Compound	Space group	Case	Method	Remark	Result
Zn adatom on Zr(0001)	-	-	transition-state theory on PBEsol	the same calculation in r2SCAN+rVV10 missed its lab check on barriers; only a scale, as the barrier is under 3 kT	hop frequency per pathway in the easiest direction at 250 °C 1.8e+11 s⁻¹; hop frequency per pathway in the easiest direction at 400 °C 3.2e+11 s⁻¹
a 2-atom Sb cluster on Ru(0001), with a full layer of H in fcc hollows	-	lowest form found, unreacted with the surface	GGA-PBEsol	the same calculation in r2SCAN+rVV10 missed its lab check; includes the adatoms' reaction with the surface's H	−E_form per atom of the adsorbed cluster, relative to isolated adatoms (positive = stable) -0.01 eV; energy cost of splitting off one atom as an isolated adatom -0.02 eV
ordered In0.25Al0.75As	P-43m, No. 215	substitutional C on the Al site (CAl), ordered phase of the alloy	DD-RSH-CAM	this method missed its lab check on levels	emission bandwidth at room temperature for hole capture by a center of charge 0 0.25 eV
Al0.67Sc0.33N in the NaCl (B1) structure containing 8.33% magnesium and 8.33% silicon on the metal sites	-	unstressed, disorder represented by a single Al24Sc16Si4Mg4N48 quasirandom cell	LDA	the same calculation in r2SCAN+rVV10 missed its lab check	energy relative to the wurtzite-type (B4) structure 29.4 meV per formula unit
Pt(MeCp)Me3 adsorbed on bare θ-TaN(0001), ending in Ta	-	coverage 1.12 per nm², intact	rev-vdW-DF2	the same calculation in r2SCAN+rVV10 missed its lab check; partly dissociated, with a bond stretched by over 18%; the surface is metastable, as it has a lower form; at best metastable, as a reacted form is lower in r2SCAN+rVV10	ΔE_ads (negative means binding) -5.68 eV
3C-SiC	F-43m, No. 216	substitutional Mn on the Si site (MnSi), 3C polytype, charge 0, spin 3/2, about Cs symmetry, nucleus: Si with 4 C at 1.88 to 1.89 Å, 3.09 Å from the atom with the most spin, mean of 2 alike, the lower in isotropic coupling's size of 2 such	HSE06	the isotropic part lacks core polarization	isotropic hyperfine constant a(²⁹Si) -10.4 MHz; anisotropic HF interaction constant b for ²⁹Si (defined by A∥ = a + 2b) -0.75 MHz
otherwise adsorbate-free InAs(110) surface	-	reaction AsH2* → AsH* + H* (decomposition of an adsorbed fragment; the group's H moves to a surface As atom that is three or more bonds from its site) at two bonded surface atoms (In-AsH2 and As-H), 1.57 nm² slab cell	HSE06-D3(BJ)//r2SCAN+rVV10	r2SCAN+rVV10 missed its lab check on barriers; a higher saddle may lie on the way; the surface rearranged as it relaxed	energy barrier 1.24 eV; activation energy for the back reaction 0.35 eV
wurtzite AlN	P63mc	Li on Al's site next to a vacancy of N, charge 0, spin 1/2, about Cs symmetry	PBEsol on HSE06 geometries	-	total net spin on aluminum atoms 0.65 electrons; total net spin on lithium atoms 0.07 electrons; total net spin on nitrogen atoms 0.28 electrons